compound & case & functional & remark & result \\
\hline
C diffusion along the coincidence interface of Ru(0001) with β-Si3N4(0001) & commensurate 25:3 interface supercell, rotated 30°, Si$_{3}$N$_{4}$ strained 2.6%/2.6% & r²SCAN & this method missed its lab check; an idealized interface & energy of substitutional C above the most favourable C configuration there 1.38 eV; energy difference between interstitial C and the most stable state of C there 0.00 eV \\
C diffusion along the Σ9 (111)/(-1-15)[1-10] asymmetric tilt grain boundary in fcc Cu & - & RPBE & the same calculation in r2SCAN missed its lab check & energy of substitutional C above the most favourable C configuration there 0.60 eV \\
C diffusion along the coincidence interface of Ru(0001) with N-terminated wurtzite AlN(000-1) & matched at 4:3 surface cells, rotated by 30°, AlN strained by 0.5% and 0.5% & RPBE & the same calculation in r2SCAN missed its lab check; an idealized interface & energy of substitutional C above the most favourable C configuration there 0.67 eV; energy difference between interstitial C and the most stable state of C there 0.00 eV \\
C diffusion along the coincidence interface of Mo(110) with two sheets of graphene & supercell with 16:22 surface unit cells, rotation angle 6.2°, in-plane strains in graphene of -0.1% and -2.6% & rev-vdW-DF2 & the same calculation in r2SCAN missed its lab check; an idealized interface & energy of substitutional C above the most favourable C configuration there 1.18 eV \\